compound  system  theory  remark  result
Ti(OiPr)4 adsorbed on hydroxylated bixbyite In2O3(111), with 3.4 bridging OH per nm²  coverage 0.56 per nm², intact  r2SCAN+rVV10  not checked against measurements  adsorbate binding energy E$_{b}$ (more negative = stronger binding) -2.56 eV
GaMe3 adsorbed on α-quartz SiO2(0001) with 9.7 F per nm²  coverage 0.70 per nm², intact  ωB97M-V//r2SCAN+rVV10  not checked against measurements  adsorbate binding energy E$_{b}$ (more negative = stronger binding) -0.36 eV
adsorbed HCN on the Al/Cu-terminated (001) facet of the η2 phase of CuAl (lattice parameters a > c > b)  -  optB88-vdW//rev-vdW-DF2  the same calculation in rev-vdW-DF2 missed its lab check  adsorption energy ΔE$_{ads}$ (exothermic negative) -1.50 eV; formation energy E$_{f}$ with respect to gaseous CH$_{4}$, NH$_{3}$ and H$_{2}$ 1.60 eV
adsorbed cyclo[C(CHCH$_{3}$)CHCHCHCH] on the Al-terminated NiAl(100) surface  -  rev-vdW-DF2  this method missed its lab check  adsorption energy ΔE$_{ads}$ (exothermic negative) -3.37 eV; formation energy w.r.t. CH$_{4}$(g) + H$_{2}$(g) 4.91 eV
O2 adsorbed on zinc-blende ZnS(110), with one H2S for each top Zn, a third of them split into SH and H  coverage 0.82 per nm², intact  RPBE-D3//r2SCAN+rVV10  not checked against measurements; at best metastable, as a reacted form is lower in r2SCAN+rVV10  adsorbate binding energy E$_{b}$ (more negative = stronger binding) -0.10 eV
MoCl5 adsorbed on Mo(321) precovered with 5.4 Al per nm²  1.11 nm² cell  RPBE//rev-vdW-DF2  the same calculation in rev-vdW-DF2 missed its lab check on clean surfaces; it may split as it lands  adsorption energy ΔE$_{ads}$ (exothermic negative) -2.96 eV
AlCl3 adsorbed on Al-terminated Al3Ta(110) precovered with 5.7 I per nm²  1.4 nm² cell  optB88-vdW//rev-vdW-DF2  the same calculation in rev-vdW-DF2 missed its lab check on clean surfaces  adsorption energy ΔE$_{ads}$ (exothermic negative) -1.25 eV
H$_{2}$_ad on the CoSi(100) facet terminated by both Co and Si and already bearing H adatoms at an areal density of 17.9 nm⁻²  1.17 nm² cell  rev-vdW-DF2  this method missed its lab check on clean surfaces  adsorption energy ΔE$_{ads}$ (exothermic negative) -0.07 eV
Ru(acac)2(CO)2 adsorbed on Al-terminated RuAl(100) precovered with 2.5 CH3 per nm²  1.61 nm² cell, acac: acetylacetonate  r2SCAN+rVV10//rev-vdW-DF2  the same calculation in rev-vdW-DF2 missed its lab check on clean surfaces  adsorption energy ΔE$_{ads}$ (exothermic negative) -4.35 eV; shift in adsorption energy vs. the clean surface (positive if weaker) 0.10 eV
PH$_{3}$ adsorbed on GaN(10$\bar{1}$0) with one NH$_{2}$ on each top Ga and one H on each top N  coverage 1.01 per nm², intact  r2SCAN+rVV10  not checked against measurements  adsorbate binding energy E$_{b}$ (more negative = stronger binding) -0.27 eV
RuCp2 adsorbed on AlN(10-10), with one NH2 on each top Al and one H on each top N  coverage 1.08 per nm², intact  ωB97M-V//r2SCAN+rVV10  not checked against measurements  adsorbate binding energy E$_{b}$ (more negative = stronger binding) -0.67 eV
RhCp(CO)2 adsorbed on Rh(100)  -  optB88-vdW//rev-vdW-DF2  the same calculation in rev-vdW-DF2 missed its lab check; an adsorbate's ring lies on the surface, and has nearly left its metal  adsorption energy ΔE$_{ads}$ (exothermic negative) -3.96 eV; ΔE$_{form}$ (ref. Rh(s), CH$_{4}$(g), H$_{2}$O(g), H$_{2}$(g)) 6.01 eV